First-principles data

Within HSE06, K2CeYS4 (P2/m) is found to have a calculated band gap of 2.9 eV. Within HSE06, C4S6 (P2_1/c, monoclinic) is found to have a calculated band gap of 2.3 eV. Within r²SCAN, Li6AsS5At (P1, triclinic) is found to have a calculated band gap of 1.6 eV. Within HSE06, Ba2P6O17 (P2_1, monoclinic) is found to have a calculated band gap of 7.4 eV. Within HSE06, UB2O6 (C2/c, monoclinic) is found to have a calculated band gap of 4.8 eV. Within r2SCAN+rVV10, Tl3Pu2HfS6 (C2/m) is found to have a calculated band gap of 0.0 eV. KLiZrTe3 (P2_1/m, monoclinic) was studied in HSE06, where its calculated band gap equals 0.9 eV. Within HSE06, Sr3Te2Se (Immm, orthorhombic) is found to have a calculated band gap of 2.5 eV. ScGaTe2 (R-3m, rhombohedral) was studied in HSE06, where its calculated band gap equals 0.0 eV. Within HSE06, SrAg4Bi2 (R-3m, rhombohedral) is found to have a calculated band gap of 0.0 eV. Cs2TiF7 (C2/c, monoclinic) was studied in HSE06, where its calculated band gap equals 2.0 eV. Within r2SCAN+rVV10, KBiGeS3 (P2_1/m, monoclinic) is found to have a calculated band gap of 1.2 eV. Within HSE06, AgCu2IrCl8 (P-1, triclinic) is found to have a calculated band gap of 0.5 eV. In2CrCl2F2 (P-1, triclinic) was studied in HSE06, where its calculated band gap equals 2.5 eV. Within HSE06, CaCu2P4 (Fddd, orthorhombic) is found to have a calculated band gap of 0.0 eV. Sr2Au4SnGe3 (P-4m2, tetragonal) was studied in HSE06, where its calculated band gap equals 0.0 eV.